DFT results

compound; space group; case; method; magnetization M [μB per atom]
Br6HOs; C2/m; at 2 GPa; HSE06+D3(BJ); 0.00
AuCa2Co3; R-3m; -2% biaxial strain in the (10-10) plane; DFT-PBEsol; 0.58
Fe3OPd; Pm-3m; -; DFT-PBEsol; 1.57
BaCoO8S2; C2/m; -; DFT-HSE06; 0.25